Calculated properties

We ran r2SCAN+rVV10 on NH-adsorbed α-cristobalite SiO2 (101) surface, 4.9 single silanol groups/nm² (molecularly adsorbed at 0.61 per nm²) (remark: this method missed its lab check; at best metastable, as a reacted form is lower in r2SCAN+rVV10) and found that its E_ads (negative for stable adsorption) is -0.36 eV.